Computed values

Crystal; Symmetry; System; observed; Theory; Result
Mg2ZnSe2S; #36; -; -; r²SCAN; r2SCAN high-frequency relative permittivity 4.62
TlPm3Te2; #15; -; -; r2SCAN+rVV10; "ρ 7.92 g/cm3; decomposition energy ΔE_d (compound minus competing phases) 4 meV/atom; DOS(E_F) 0.26 per eV per atom"
Zn2OS; #122; -; -; AMSET without the carriers' screening of phonons (r2SCAN's bands fitted to HSE06's, with spin-orbit coupling); "relative contribution of polar optical phonons to hole scattering in the pure crystal at 900 K 94 %; best-to-worst-axis S²σ ratio at 900 K from AMSET, at the hole concentration that maximises the best-axis S²σ 1.4; AMSET best-axis power factor S²σ at optimal hole doping at 900 K 8.6 μW/(cm K²); AMSET electrical conductivity at 900 K for a hole concentration of 10¹⁹ cm⁻³ 2 S/cm; hole drift mobility μ computed using AMSET at a carrier density of 10¹⁹ cm⁻³ and 900 K 1 cm²/(V s)"
TmCuO2; #166; -; -; HSE06; formation energy per atom -2.57 eV per atom
D024 ZrPt3; P63/mmc; -; -; r²SCAN; "current spin polarization (I_maj − I_min)/(I_maj + I_min) 0.00 %; lowest plasma frequency ω_p along any direction 1.96 eV; maximum plasma frequency over all directions 2.61 eV; product of bulk resistivity and electron mean free path 60.6 10⁻¹⁶ Ω m²; minimum ρλ over the transport axes 39.7 10⁻¹⁶ Ω m²; resistivity × electron MFP, worst axis 82.2 10⁻¹⁶ Ω m²"
Zr5GeSb3; #193; -; -; GGA-PBEsol; bulk modulus 126 GPa
LiNbO3-type ZnTiO3; #161; -; ZnTiO3 (R-3): band gap 3.1 eV; HSE06; calculated minimum direct energy gap 4.62 eV
Li2Ta3N5; #12; -; -; r²SCAN; atomic volume 9.9 Å^3/atom
Mg2ZnP2; #156; -; -; r²SCAN; "ρ 3.19 g/cm3; decomposition energy ΔE_d (compound minus competing phases) 16 meV/atom"
Dy2O2(CN2); #164; -; -; r²SCAN; "ρ 6.80 g/cm3; decomposition energy ΔE_d (compound minus competing phases) -71 meV/atom"
NaNi3S3; #176; -; -; r2SCAN+rVV10; "shear modulus G 19 GPa; Young's modulus of elasticity 50 GPa"
Lu2SiI2; #166; -; -; a learned potential, harmonic, on a structure that the potential relaxed and DFT didn't; "MLIP-predicted lowest ω_opt(Γ) (< 0 if imaginary) 58 1/cm; highest zone-centre mode wavenumber from an ML force field neglecting LO/TO splitting 319 1/cm; lowest vibrational wavenumber among modes that double the unit cell (machine-learned force field, negative when imaginary) 11 1/cm; frequency of the most unstable phonon mode with a machine-learned interatomic potential (negative, or 0 if all modes are stable) 0 1/cm; highest phonon wavenumber calculated with a machine-learning force field 334 1/cm; average vibrational frequency calculated with a machine-learned force field 131 1/cm"
AgZnInTe3; #8; -; -; r2SCAN's bands fitted to HSE06's (with spin-orbit coupling); E_CBM − E_VBM of the bands used (HSE06+SOC) 0.87 eV
Nd2IrAg (100) surface; #11; -; -; GGA-PBEsol; surface energy σ 0.88 J/m²
Ce3SbTe2; #71; -; -; r2SCAN+rVV10; atomic volume 33.2 Å^3/atom
Ti5MoN6; #12; -; -; r²SCAN; "ρ 6.07 g/cm3; decomposition energy ΔE_d (compound minus competing phases) 34 meV/atom; atomization energy per atom 6.49 eV per atom; DOS(E_F) 0.44 per eV per atom"
B3 ZnO; -; -; ZnO (wurtzite, P63mc): bulk modulus 142.6 GPa; r²SCAN; bulk modulus 150 GPa
BaSb3; #12; -; -; optB86b-vdW; "ρ 6.09 g/cm3; decomposition energy ΔE_d (compound minus competing phases) -2 meV/atom; DOS(E_F) 0.19 per eV per atom"
Föppl-structure Li2O2; -; -; -; harmonic phonons in HSE06 (as a correction to r2SCAN's); "mean phonon wavenumber at the HSE06 level 402 1/cm; E_ZPE from HSE06 phonons 74.7 meV/atom; minimum phonon frequency over cell-doubling q-points from HSE06 (negative values denote imaginary frequencies) 82 1/cm; upper limit of the phonon spectrum calculated with HSE06 908 1/cm; rms vibrational amplitude of lithium along a single axis at 0 K with the HSE06 hybrid functional 0.0838 Å; HSE06 mean force constant of Li 74 N/m"
Cu2ZnSiSe2S2; C2; -; -; r2SCAN+rVV10; formation energy per atom -0.57 eV per atom
AgCuTiTe3; #12; -; -; r2SCAN+rVV10; bulk modulus 47 GPa
Mg2GeSiN4; #82; -; -; r²SCAN; "m*_DOS,e 0.41 m0; m*_DOS,h 5.29 m0; minimum interband spacing to the next-higher band over near-edge electron states 0.04 eV; minimum directional electron effective mass 0.34 m0; maximum directional electron effective mass 0.47 m0; absolute CBM offset between spin channels 0.00 eV"
ZnBeTe2; I-42d; -; -; HSE06; formation energy per atom -0.55 eV per atom
LaCuOTe; #129; temperature: 300; -; HSE06; "directionally averaged lattice thermal conductivity κ_L of the isotopically pure crystal at 300 K from the HSE06 phonon BTE 1.51 W/m-K; Γ_4ph/Γ_total of heat-carrying modes (300 K, BTE, HSE06) 26.0 %; phonon MFP at 50% of cumulative κ_L at 300 K from the HSE06 Boltzmann transport equation 2.9 nm"